First-principles data

| Crystal | Case | Method | Remark | Result |
|---|---|---|---|---|
| α-cristobalite SiO2(101) with a single-silanol density of 4.9 nm⁻² | reaction O-H* + SiF4 → O-SiF3* + HF (first ligand exchange), periodic cell with a 1.63 nm² cross section | transition-state theory on HSE06-D3(BJ)//r2SCAN+rVV10 | r2SCAN+rVV10 missed its lab check on barriers | log10 k for the surface reaction of the adsorbed reactant (k in s⁻¹, 300 °C) 4.0; log10 k for the surface reaction of the adsorbed reactant (k in s⁻¹, 400 °C) 5.0 |
| otherwise uncovered (110) surface of InAs | reaction C2H5* + H* → C2H6(g) (recombinative desorption) at two bonded surface atoms (In-C2H5 and As-H), 1.57 nm² slab cell | transition-state theory on rev-vdW-DF2//r2SCAN+rVV10 | r2SCAN+rVV10 missed its lab check on barriers | log10 of the rate constant in s⁻¹ at 400 °C 3.0; log10 of the rate constant in s⁻¹ at 550 °C 4.8; log10 of the rate constant in s⁻¹ at 700 °C 6.0 |
| β-Si3N4(0001) terminated with 6.0 NH2 and 6.0 NH groups per nm² | reaction N-H* + ZnMe2 → N-ZnMe* + CH4 (first ligand exchange), periodic cell with a 1.50 nm² cross section | transition-state theory on HSE06-D3(BJ)//r2SCAN+rVV10 with a ωB97M-V cluster correction | r2SCAN+rVV10 missed its lab check on barriers | log10 k for the surface reaction of the adsorbed reactant (k in s⁻¹, 300 °C) 0.2; log10 k for the surface reaction of the adsorbed reactant (k in s⁻¹, 400 °C) 2.0 |
| GaN (10-10) facet with one Ga–NH2 bond per top Ga and one N–H bond per top N | reaction NH2* + H2O2 → OOH* + NH3 (surface group's replacement), periodic cell with a 0.99 nm² cross section | transition-state theory on RPBE//r2SCAN+rVV10 | not checked against measurements | log10 k for the surface reaction of the adsorbed reactant (k in s⁻¹, 300 °C) 3.1 |
| unpassivated Cu(110) surface | reaction NH3 → NH2* + H* (dissociative adsorption), 1.08 nm² slab cell | transition-state theory on RPBE//r2SCAN+rVV10 | r2SCAN+rVV10 missed its lab check on barriers | log10 k (s⁻¹) for barrier crossing from the adsorbed state, 400 °C 1.5 |
| H-terminated Ge(110) except at the reaction site | reaction AsH2* + H* → AsH* + H2(g) (elimination from an adsorbed fragment; the group's H leaves with the other site's H) at two bonded surface atoms (Ge-AsH2 and Ge-H), 1.36 nm² slab cell | transition-state theory on RPBE//r2SCAN+rVV10 | not checked against measurements | log10 of the rate constant in s⁻¹ at 300 °C 1.0; log10 of the rate constant in s⁻¹ at 400 °C 2.9; log10 of the rate constant in s⁻¹ at 500 °C 4.4 |
| hydroxylated α-Al2O3(0001), with 15.3 bridging OH per nm² | reaction O-WF5* + H2O → O-WF4(OH)* + HF (co-reactant's ligand exchange; following O-H* + WF6 → O-WF5* + HF; the grafted W is bonded to one O of the surface), periodic cell with a 1.37 nm² cross section | transition-state theory on rev-vdW-DF2//r2SCAN+rVV10 | r2SCAN+rVV10 missed its lab check on barriers | log10 k for the surface reaction of the adsorbed reactant (k in s⁻¹, 300 °C) 3.4; log10 k for the surface reaction of the adsorbed reactant (k in s⁻¹, 400 °C) 4.5 |
| OH-functionalized silicon (111) with a single Si-OH bond at each outermost atom | etch step (*Si)3Si(OH) + HF(g) + HF(g) → (*Si)3SiF + HF(g) + H2O(g) (HF replacing OH, with a second HF as the proton's relay), periodic slab with a lateral area of 1.15 nm² | transition-state theory on RPBE//r2SCAN+rVV10 | r2SCAN+rVV10 missed its lab check on barriers; a higher saddle may lie on the way | log₁₀ of the surface reaction rate constant k (s⁻¹) from the adsorbed state at 25 °C -7.3; log₁₀ of the surface reaction rate constant k (s⁻¹) from the adsorbed state at 250 °C 1.3; log₁₀ of the surface reaction rate constant k (s⁻¹) from the adsorbed state at 600 °C 5.9 |
| aminated monoclinic HfO2(001), with 3.8 bridging NH2 and 3.8 bridging OH per nm² | reaction N-H* + ZnEt2 → N-ZnEt* + C2H6 (first ligand exchange), periodic cell with a 1.06 nm² cross section | transition-state theory on HSE06-D3(BJ)//r2SCAN+rVV10 | r2SCAN+rVV10 missed its lab check on barriers | log10 k for the surface reaction of the adsorbed reactant (k in s⁻¹, 400 °C) 3.5 |
| H-covered Si0.5Ge0.5(100) surface (2×1, 1 H on each dimer atom) | etch step (*Ge)(*Si)(*SiH)Ge(OH) + H2O(g) + H2O(g) → (*Ge)(*SiH)Ge(OH)2 + *SiH + H2O(g) (H2O breaking the Ge-Si back bond, with a second H2O as the proton's relay), at the Ge initially bonded to O (1.81 Å), Si (2.40 Å), Si (2.48 Å) and Ge (2.45 Å), breaking its 2.40 Å bond, 1.22 nm² cell | transition-state theory on r2SCAN+rVV10 | this method missed its lab check on barriers; one random arrangement of the alloy | log₁₀ of the surface reaction rate constant k (s⁻¹) from the adsorbed state at 25 °C -19.8; log₁₀ of the surface reaction rate constant k (s⁻¹) from the adsorbed state at 250 °C -6.5; log₁₀ of the surface reaction rate constant k (s⁻¹) from the adsorbed state at 600 °C 0.6 |
| Ru(10-10) with 4.4×10¹⁴ F/cm² on its terrace | etch step *RuF2 + *F → RuF3(g) (the Ru is an adatom, and takes F from the terrace), lateral cell area of 0.92 nm² | transition-state theory on r2SCAN+rVV10 | not checked against measurements; its electronic state is in doubt; r2SCAN+rVV10's magnetism here may be an artefact; the products lie above the transition state | log10 of the rate constant for crossing the barrier (in s⁻¹) at 25 °C 11.1; log10 of the rate constant for crossing the barrier (in s⁻¹) at 250 °C 11.9; log10 of the rate constant for crossing the barrier (in s⁻¹) at 600 °C 12.3 |
| (110) face of GaP, otherwise bare | reaction H* + H* → H2(g) (recombinative desorption) at two bonded surface atoms (Ga-H and P-H), periodic cell with a 1.25 nm² cross section | transition-state theory on RPBE//r2SCAN+rVV10 | r2SCAN+rVV10 missed its lab check on barriers; a higher saddle may lie on the way | log₁₀(k/s⁻¹) for barrier crossing at 400 °C 1.6; log₁₀(k/s⁻¹) for barrier crossing at 550 °C 3.7; log₁₀(k/s⁻¹) for barrier crossing at 700 °C 5.2 |
| clean InP(110) | reaction AsH2C(CH3)3(g) → AsHC(CH3)3* + H* (dissociative adsorption; AsHC(CH3)3 goes to the In atom and H to the P atom) at two top atoms that face each other across a trough (bare In and bare P), 1.47 nm² cell | transition-state theory on HSE06-D3(BJ)//r2SCAN+rVV10 | r2SCAN+rVV10 missed its lab check on barriers | log10 k for the surface reaction of the adsorbed reactant (k in s⁻¹, 400 °C) 9.9; log10 k for the surface reaction of the adsorbed reactant (k in s⁻¹, 550 °C) 10.5; log10 k for the surface reaction of the adsorbed reactant (k in s⁻¹, 700 °C) 10.8 |
| clean TiN(100) | reaction N2H4 → NHNH2* + H* (dissociative adsorption), 1.16 nm² slab cell | transition-state theory on r2SCAN+rVV10 | this method missed its lab check on barriers; its electronic state is in doubt | log10 k (s⁻¹) for barrier crossing from the adsorbed state, 100 °C 5.1; log10 k (s⁻¹) for barrier crossing from the adsorbed state, 200 °C 6.7; log10 k (s⁻¹) for barrier crossing from the adsorbed state, 300 °C 7.7; log10 k (s⁻¹) for barrier crossing from the adsorbed state, 400 °C 8.4 |
| clean GaAs(001) beta2(2x4) | reaction PH2C(CH3)3(g) → PHC(CH3)3* + H* (dissociative adsorption) at the two atoms of one dimer (bare As and bare As), top-layer dimer, 2.55 nm² cell | transition-state theory on r2SCAN+rVV10 | this method missed its lab check on barriers; the adsorbed state is at another site | log10 k (s⁻¹) for barrier crossing from the adsorbed state, 400 °C -0.5; log10 k (s⁻¹) for barrier crossing from the adsorbed state, 550 °C 1.9; log10 k (s⁻¹) for barrier crossing from the adsorbed state, 700 °C 3.5 |
| clean GaN(10-10) apart from one In atom occupying the nearest like top-layer site not bonded to the site | reaction CH3* + H* → CH4(g) (recombinative desorption) at two bonded surface atoms (Ga-CH3 and N-H), 1.32 nm² slab cell | transition-state theory on ωB97M-V//r2SCAN+rVV10 | r2SCAN+rVV10 missed its lab check on barriers | log10 of the rate constant in s⁻¹ at 700 °C 0.2; log10 of the rate constant in s⁻¹ at 900 °C 2.5; log10 of the rate constant in s⁻¹ at 1100 °C 4.0 |
| clean InN (10-10) facet | reaction AlCl3(g) → AlCl2* + Cl* (dissociative adsorption; AlCl2 goes to the N atom and Cl to the In atom) at two top atoms that face each other across a trough (bare In and bare N), 1.61 nm² slab cell | transition-state theory on rev-vdW-DF2//r2SCAN+rVV10 | r2SCAN+rVV10 missed its lab check on barriers | log10 k (s⁻¹) for barrier crossing from the adsorbed state, 400 °C 9.5; log10 k (s⁻¹) for barrier crossing from the adsorbed state, 550 °C 10.0; log10 k (s⁻¹) for barrier crossing from the adsorbed state, 700 °C 10.3 |
| hydroxylated hexagonal La2O3(0001), with 10.0 OH per nm² | reaction O-H* + O-Zr(NMe2)3* → (O)2Zr(NMe2)2* + HNMe2 (later ligand exchange; following O-H* + Zr(NMe2)4 → O-Zr(NMe2)3* + HNMe2; the grafted Zr is bonded to one O and two OH of the surface), 1.20 nm² cell | transition-state theory on RPBE//r2SCAN+rVV10 | r2SCAN+rVV10 missed its lab check on barriers | log10 of the rate constant in s⁻¹ at 100 °C 11.4; log10 of the rate constant in s⁻¹ at 200 °C 11.7; log10 of the rate constant in s⁻¹ at 300 °C 11.9; log10 of the rate constant in s⁻¹ at 400 °C 12.0 |
| (10-10) face of AlN, otherwise bare | reaction GaCl2* → GaCl* + Cl* (decomposition of an adsorbed fragment; the group's Cl moves to a surface Al atom that is three or more bonds from its site, and its Ga atom bonds to a surface N atom that is two bonds from its site) at two bonded surface atoms (Al-H and N-GaCl2), periodic cell with a 1.23 nm² cross section | transition-state theory on r2SCAN+rVV10 | this method missed its lab check on barriers; the surface rearranged as it relaxed | base-10 logarithm of the first-order rate constant in s⁻¹ from the initial state at 1100 °C 11.9; base-10 logarithm of the first-order rate constant in s⁻¹ from the initial state at 1350 °C 12.0; base-10 logarithm of the first-order rate constant in s⁻¹ from the initial state at 1600 °C 12.1 |
| clean Si(001)-2×1 | reaction C (second layer) + Si (top layer) → C (top layer) + Si (second layer) (direct exchange between the top two layers; the two bonded atoms swap places directly, with no adatom or vacancy to help), 2.36 nm² cell | transition-state theory on rev-vdW-DF2//r2SCAN+rVV10 | not checked against measurements; a bare dimer is flat rather than buckled in some state; a structure isn't fully relaxed; its electronic state is in doubt; the reference surface relaxed to a lower form; this method's largest rise lies between other states | log10 of the rate constant in s⁻¹ at 400 °C 0.3; log10 of the rate constant in s⁻¹ at 600 °C 3.3; log10 of the rate constant in s⁻¹ at 800 °C 5.2; log10 of the rate constant in s⁻¹ at 1000 °C 6.5 |